DFT results

## Ga4PAs3 (space group Pm)
optPBE-vdW results
formation energy from the elements: -0.34 eV atom⁻¹

## Ca₂Sn₃O₈ (space group C2/m, No. 12), ε_[010] = -2%, uniaxial
r²SCAN results
longest Sn bond length in the first coordination shell: 2.141 Å
mean transverse strain ε_trans: 0.608 %

## VTaAl₆ (space group P4/mmm, No. 123)
GGA-PBEsol results
V/N: 15.0 A^3/atom

## HfPtSe₃Te (space group P3m1, No. 156), biaxially strained by -0.75% in the (0001) plane
HSEsol results
calculated bandgap energy: 0.34 eV

## Mo3Co (space group Cmmm)
r²SCAN results
density of states within about 0.2 eV of the Fermi energy: 0.685 states/eV per atom
⟨vF⟩: 4.474 10⁵ m/s
ħω_p (directional average): 6.155 eV
ρ0λ averaged over transport directions: 8.396 10⁻¹⁶ Ω m²

## Zr₂MoPd (space group P4/mmm, No. 123)
HSE results
formation energy from the elements: -0.46 eV atom⁻¹

## CdN2F2 (space group C2/m)
r2SCAN+D3(BJ) results
remark: doubtful: the result may have an error that comes from the set-up or the analysis
maximum zone-centre vibrational frequency of the computational cell: 2417 cm⁻¹

## Cd3HgSb4As4 (space group R3m)
r²SCAN results
V/N: 25.6 A^3/atom

## Cu₂AlBSe₄ (space group I4̄, No. 82), ε_[001] = +3%, uniaxial
evGW0@PBEsol results
calculated bandgap energy: 2.39 eV

## K2CaCdBi2 (space group P-4m2), on the lattice of K2CaCdSb2
PBEsol+D3(BJ) results
calculated bandgap energy: 0.25 eV

## Co₃NiCu₂Sn₂ (space group Fmmm, No. 69)
GGA-PBEsol results
formation energy from the elements: 0.02 eV atom⁻¹

## MgGa4P4S (space group R3m)
PET-MAD-S 1.6 (machine-learned potential) results
formation energy from the elements: -0.71 eV atom⁻¹

## Rb₃KNa₄S₄ (space group I4mm, No. 107)
HSE results
remark: doubtful: it includes the strain energy of another functional's geometry
energy of mixing ΔE_mix (reference states: KNaS and RbNaS, both in space group P4/nmm): 2.239 meV/atom

## Ga₄PAs₂Sb (space group Pmm2, No. 25)
GGA-PBEsol results
formation energy from the elements: -0.26 eV atom⁻¹

## TiTa₂Nb₃C₃ (space group R3, No. 146)
HSE results
calculated bandgap energy: 0.00 eV

## KICl2 (space group C2/c)
r2SCAN+D4 results
formation energy from the elements: -1.35 eV atom⁻¹

## TaRuPtPd (space group Pmmm)
PET-MAD-S 1.6 (machine-learned potential) results
formation energy from the elements: -0.48 eV atom⁻¹

## Nb₅Al₃ (space group Cmmm, No. 65), at the lattice parameters of Nb₅In₃
HSE results
remark: without LO-TO splitting
highest-frequency Γ mode without LO–TO splitting: 272 cm⁻¹

## YPd2Sn (space group Fm-3m), at 2.5 GPa
AM05 results
lowest optical phonon frequency at Γ (imaginary shown as negative): 74.08 cm⁻¹

## Ag2Sb (space group Fm-3m)
WC results
density of states within about 0.2 eV of the Fermi energy: 0.388 states/eV per atom
⟨vF⟩: 8.924 10⁵ m/s

## SrAcGaO4 (space group I4mm)
r2SCAN+D4 results
electron effective mass m*: 0.55 mₑ

## La₃P₂O (space group Immm, No. 71)
MACE-MPA-0 (machine-learned potential) results
Hill shear modulus: 44.55 GPa
VRH Young's modulus: 113.0 GPa
Poisson's ratio from the Hill-averaged bulk and shear moduli: 0.268
longitudinal sound speed in the polycrystalline material: 4.952 km s⁻¹
S-wave velocity of the polycrystalline material: 2.788 km s⁻¹
elastic-constant Debye temperature TD: 320.7 K

## Ir₂Ni (space group P3̄m1, No. 164), ε_[112̄0] = +2%, uniaxial
r2SCAN+SOC results
net spin moment: 0.19 μB per atom

## Sn₃PtS₄Se₄ (space group P3m1, No. 156)
SCAN+rVV10 results
remark: doubtful: the cell isn't fully relaxed
calculated direct gap Eg,dir: 1.454 eV